Q: What does PBE+U give for Na2ScCoF7 in C2/m?
A: The lattice constant a is 10.68 Å, the lattice constant b is 10.72 Å, the lattice constant c is 7.457 Å and the β of the conventional cell is 134.0 °.

Task: estimate the rSCAN result for Ru3Co in Pmm2.
Answer: net moment 0.22 μB per atom

Task: estimate the PBE+D3(BJ) result for alpha-Bi2SeO5 in Aem2 (+1% uniaxial strain along [001]).
Answer: longest distance from Se to its first shell of neighbours 1.755 Å and mean transverse strain -0.306 %

Task: estimate the GGA-PBE result for CuPt-ordered Ga2AsSb in R3m (remark: doubtful).
Answer: density 5.218 g/cm³

Task: estimate the r²SCAN+rVV10 result for GdYbAl2O6 in P-3m1 (under an applied pressure of 10 GPa) (remark: 4f moments left out).
Answer: net moment 0.70 μB per atom

Q: What does r²SCAN give for In3AlN2Sb2 in Cmm2 (under an applied pressure of 2 GPa)?
A: The density of states within about 0.2 eV of the Fermi level is 0.240 states/eV per atom.

Q: What does LAK give for TiW2MoS8 in Pmm2?
A: The density of states within about 0.4 eV of the Fermi level is 0.216 states/eV per atom.

Q: What does r²SCAN give for Hf3SnO8 in C2/m?
A: The density is 8.761 g/cm³, the mean distance to the nearest neighbour is 2.072 Å, the lattice constant a is 9.615 Å, the lattice constant b is 6.415 Å, the lattice constant c is 4.807 Å and the β of the conventional cell is 90.33 °.